DFT results

ordered W0.5Mo0.5S2 in P-6m2, at 1.5 GPa by PBE+D3(BJ) => lattice constant a 3.138 Å, lattice constant c 11.89 Å, density 6.683 g/cm³, mean distance to the nearest neighbour 2.398 Å, shortest distance from S to its first shell of neighbours 2.394 Å, longest distance from S to its first shell of neighbours 2.402 Å
Co5Fe2 in I4/mmm, -1.5% biaxial strain in the (001) plane by DFT (LDA) (remark: doubtful) => lattice constant a 2.355 Å, lattice constant c 24.17 Å, density 10.07 g/cm³, mean distance to the nearest neighbour 2.355 Å, shortest distance from Fe to its first shell of neighbours 2.355 Å, longest distance from Fe to its first shell of neighbours 2.397 Å
ordered Hf0.5Ti0.5N in P4/mmm by DFT-PBEsol => lattice constant a 3.096 Å, lattice constant c 4.361 Å, density 10.11 g/cm³, mean distance to the nearest neighbour 2.181 Å, shortest distance from Hf to its first shell of neighbours 2.181 Å, longest distance from Hf to its first shell of neighbours 2.189 Å
InGaN2 in P3m1, -1.5% uniaxial strain along [1-100] by DFT-PBEsol => lattice constant a 3.321 Å, lattice constant c 5.516 Å, density 6.631 g/cm³, mean distance to the nearest neighbour 1.987 Å, shortest distance from In to its first shell of neighbours 2.099 Å, longest distance from In to its first shell of neighbours 2.169 Å